{"formula": "MgZr4Se8", "sg": "C2/m", "case": "I_{Se} center (site 1 of 3), 1 in every 16 substituted", "xc": "GFN1-xTB (tight binding)", "remark": "doubtful: it relaxed to a cell whose proportions differ from the given one's by over 8%", "density of states within about 0.4 eV of the Fermi level [states/eV per atom]": 1.963}